Simulation summary

orthorhombic silver neptunium oxide (AgNpO4) in Cmmm, orthorhombic by DFT (r2SCAN) => magnetic moment 0.00 μB per atom
Heusler Co2NbAl by DFT (r2SCAN) => incompressibility 201 GPa
tetragonal Ti4NiHg4 intermetallic in I4/mmm, tetragonal by DFT (r2SCAN) => V/N 18.8 Å^3/atom
tetragonal nickel manganese fluoride (NiMnF8) in P-421m, tetragonal, element: Li by r2SCAN+rVV10 => mean binding energy of lithium atoms in the host's interstices 6.27 eV, average Li intercalation voltage 6.27 V, ΔV/V_0 on Li insertion 7.4 %, lithium uptake in atoms per formula unit 1, energy of the Li-filled structure relative to competing phases 65 meV/atom
cubic ordered Ta0.5Nb0.5W in Fm-3m, cubic, (110) face by DFT (r2SCAN) => surface energy per unit area 2.99 J/m2
triclinic Hg10GeTcSe4S8 in P1, triclinic, (010) face by r2SCAN+rVV10 (remark: may be polar) => surface energy per unit area 0.24 J/m2
tetragonal zinc gallium tin arsenide (ZnGa2SnAs4) in I-4, tetragonal, H interstitial by r2SCAN+rVV10 => lattice volume expansion due to a single hydrogen interstitial 16.8 Å^3, change in total magnetic moment of the cell on adding one H atom 0.00 Bohr magnetons
orthorhombic LaRu2AsN in Cmcm, orthorhombic by DFT (r2SCAN) => V/N 16.2 Å^3/atom
cubic diamond (carbon) by the study of doping limits (r2SCAN, against HSE06's band edges) => E_CBM − E_pin for n-type doping -1.04 eV, p-type Fermi level limit above E_v -2.45 eV
hexagonal beryllium tantalum nitride (Be3TaN3) in P63/mmc, hexagonal by hybrid DFT (HSE06) => calculated energy band gap 2.14 eV
orthorhombic LaC6N9 (lanthanum dicyanamide) in Cmcm, orthorhombic by hybrid DFT (HSE06) => calculated smallest valence-to-conduction band separation at the same k-point 5.04 eV
cubic Ti3WC3N in Pm-3m, cubic by DFT (r2SCAN) => E_f -1.02 eV/atom
monoclinic rubidium cobalt selenide (RbCoSe2) in C2/c, monoclinic, (130) face by r2SCAN+rVV10 => workfunction 4.30 eV
orthorhombic indium tungstate by hybrid DFT (HSE06) => E_f -2.02 eV/atom
orthorhombic MgBeGa intermetallic in Pnma, orthorhombic, (100) face by DFT (r2SCAN) => surface energy per unit area 1.03 J/m2
triclinic nickel indium oxide (Ni2In2O7) in P-1, triclinic by DFT (r2SCAN) => modulus of rigidity 40 GPa, E-modulus 108 GPa
CuMgHgAlTe4 in I-4 by DFT (r2SCAN) => density 5.57 g cm⁻³, energy relative to the most stable decomposition products 18 meV/atom, cohesive energy of the solid 2.85 eV/atom
Ni4GeO6 in Pmma by hybrid DFT (HSE06) => E_f -1.54 eV/atom
cubic CaHf8Zr12Nb6N27 in Fm-3m, cubic by DFT (PBEsol) => V/N 11.4 Å^3/atom
cubic Cu3Ga5Sb2S6 in I-43m, cubic, (110) face by DFT (r2SCAN) => E_vac − E_VBM 5.02 eV
Pt3Ge in I4/mcm, (101) surface, slab: large by DFT (r2SCAN) => DFT-r2SCAN adsorption energy of atomic hydrogen -0.61 eV, DFT-r2SCAN adsorption energy of atomic sulfur -1.58 eV, E_ads(H) − E_ads(S) (r2SCAN) 0.97 eV
trigonal hafnium germanide (Hf10Ge7) in P-31m, trigonal, (0001) face by DFT (r2SCAN) => workfunction 3.39 eV
monoclinic hafnium tin oxide (HfSn3O8) in P2, monoclinic, H interstitial by the study of a defect in DD-RSH-CAM (with r2SCAN+rVV10's lattice and size correction) => H⁺ interstitial formation energy for E_F at the top of the valence band (DD-RSH-CAM, chemical potential set by H2 gas) -3.56 eV
tetragonal lithium barium tin sulfide (Li2BaSnS4) in I-42m, tetragonal by G0W0 from r2SCAN, before the exciton => calculated E_g (G0W0, no excitonic correction) 4.33 eV